Computed values

| formula | case | functional | remark | result |
|---|---|---|---|---|
| Mo-site Ti at the symmetric tilt grain boundary with (112) boundary plane and [1-10] tilt axis in C11b MoSi2 | area per solute atom of 0.82 nm² | GGA-PBEsol | not checked against measurements | segregation energy from a substitutional site in bulk MoSi2 (negative if bound) (most stable site) -0.86 eV |
| S substituting for Mo at the coincidence interface of tetragonal MoSi2(110) with N-terminated TiN(111) | substituting on the most open Mo site, one solute atom per 0.71 nm², matched at 4:9 surface cells, rotated by 0.1°, TiN strained by 0.9% and 0.6% | r²SCAN | not checked against measurements; an idealized interface, with no sites tried inside the TiN | segregation energy from a substitutional site in bulk MoSi2 (negative if bound) -2.29 eV |